When a Rh_{Ge} center in argutite (GeO₂) (lowest-energy configuration for each charge state) is calculated with HSE06 (remark: the supercell may bias an open shell's anisotropy; not checked against measurements), the ∂E^f/∂ε_biax, (001) plane, tensile ε > 0, q = +1, E_F = VBM is -34 meV/% and the dE^f/dε under [100] uniaxial tension, charge state +1, E_F = E_V is -9 meV/%.
When Nb on Hf's site next to Y on Hf's site in monoclinic HfO2 (space group P21/c) (in its lowest form at each charge) is calculated with DD-r2SCAN (remark: the supercell may bias an open shell's anisotropy; not checked against measurements), the ∂E^f/∂ε_biax, (001) plane, tensile ε > 0, q = +1, E_F = VBM is -65 meV/% and the dE^f/dε under [100] uniaxial tension, charge state +1, E_F = E_V is -3 meV/%.
We ran r²SCAN on the (Li_{Mg}–Ti_{Mg}) defect complex in Mg1 O1 (space group Fm3̄m) (lowest-energy configuration for each charge state) (remark: the supercell may bias an open shell's anisotropy; not checked against measurements) and found that its (dE_f/dε_∥)_min over orientations, (001) biaxial strain, tension positive, q = -1, E_F = E_VBM is -66 meV/%, its largest (most positive) strain derivative of the formation energy among defect orientations, (001) biaxial tension, charge state -1, Fermi level at the valence band maximum is -28 meV/%, its rate of change of the formation energy with uniaxial-stress tensile strain along [110], q = -1, Fermi energy at the valence band edge, lowest value over orientations is -31 meV/% and its maximum strain derivative of the defect formation energy over orientations, uniaxial tension along [110], charge state -1, Fermi level at the VBM is -11 meV/%.
When F on O's site next to Hf on Al's site in alpha-Al2O3 (space group R-3c) (in its lowest form at each charge) is calculated with DD-r2SCAN (remark: the supercell may bias an open shell's anisotropy; not checked against measurements), the ∂E^f/∂ε_biax, (001) plane, tensile ε > 0, q = +1, E_F = VBM is -218 meV/%, the rate of change of the formation energy with uniaxial-stress tensile strain along [100], q = +1, Fermi energy at the valence band edge, lowest value over orientations is -133 meV/% and the maximum strain derivative of the defect formation energy over orientations, uniaxial tension along [100], charge state +1, Fermi level at the VBM is -35 meV/%.